When Li1 N4 Ti4 (I4/m) is calculated with r2SCAN+rVV10, the volume is 10 Å³ per atom.